First-principles data

- wurtzite GaN:O with 6.25% anion-site substitution and 2.08% of cation sites vacant for charge compensation, no applied stress or strain, modeled with a Ga47N45O3 cell: PBEsol (remark: the same calculation in r2SCAN+rVV10 missed its lab check) optical dielectric constant normal to the c-axis 5.70, high-frequency dielectric constant parallel to the c axis 5.88